Computed values

Crystal; Case; Functional; Remark; (+1/-1) charge transition level above the a-La2O3 VBM [eV]
V_O + F near the interface of a-La2O3 on a-SiO2; 0.5 Å deep in a-La2O3, measured from interface 1; HISS; "one site in one model; includes a wider rearrangement of the stack; the same calculation in HSE06 missed its lab check"; 3.98